According to r²SCAN, tetragonal Zn4CuRh3 (I4/mmm) has an energy to give off solid Zn of 0.62 eV per Zn atom and a mass that the first step gives off as Zn of 4.1 %.
At the r2SCAN+rVV10 level, tetragonal ordered ZnGe0.5Si0.5P2 (I-4) shows an energy to give off solid Zn of 1.06 eV per Zn atom.
According to r²SCAN, B2 ZnRh has an energy to give off solid Zn of 0.87 eV per Zn atom and a mass that the first step gives off as Zn of 38.9 %.